With transition-state theory on ωB97M-V//r2SCAN+rVV10, we obtain for (cyclopentadienyl)tris(dimethylamido)hafnium adsorbed on a full inhibitor layer of methanesulfonic acid (bound by MeSO3H + NH2* → CH3SO3* + NH3; 3.4 per nm²) on amorphous Si3N4 with 4.3 NH2 and 4.3 NH per nm² (1.16 nm² cell, gas at 10 Pa) (remark: not checked against measurements; one patch of a glass that a learned potential made; the slab has a lower form; with estimated vibrations) a lg θeq for molecular adsorption at 250 °C, with no reactions considered of -7.3. Calculations on MoOCl4 adsorbed on a full inhibitor layer of (dimethylamino)trimethylsilane (bound by SiMe3(NMe2) + H* → SiC3H9* + C2H7N; 2.7 per nm²), less one molecule per cell, on amorphous Al2O3 film surface with an areal OH density of 7.2/nm² (A = 1.11 nm², P = 10 Pa) with transition-state theory on HSE06-D3(BJ)//r2SCAN+rVV10 (remark: not checked against measurements; one patch of a glass that a learned potential made; the slab has a lower form; with estimated vibrations) yield a lg θeq for molecular adsorption at 400 °C, with no reactions considered of -6.0. Calculations on tricarbonyl(trimethylenemethane)ruthenium adsorbed on a full inhibitor layer of butanethiol (bound by BuSH → C4H9S* + ½ H2; 5.7 per nm²), less one molecule per cell, on clean (0001) facet of Ru (A = 1.57 nm², P = 10 Pa) with transition-state theory on r2SCAN+rVV10 (remark: not checked against measurements; the adsorbed precursor has a lower state, perhaps behind a barrier; with estimated vibrations) yield a lg θeq for molecular adsorption at 250 °C, with no reactions considered of -9.5. With transition-state theory on r2SCAN+rVV10, we obtain for MoOF4 adsorbed on a full inhibitor layer of (dimethylamino)trimethylsilane (bound by SiMe3(NMe2) → SiC5H14N* + ½ H2; 2.0 per nm²), less one molecule per cell, on bare Mo(110) (1.54 nm² cell, gas at 10 Pa) (remark: not checked against measurements; with estimated vibrations) a lg θeq for molecular adsorption at 400 °C, with no reactions considered of 0.0.